{"formula": "GaSiY2", "sg": "#38", "case": "temperature: 1200", "xc": "PET-OMat, by classical dynamics", "mean αL (300–1200 K) from uMLIP molecular dynamics [ppm/°C]": 13.2}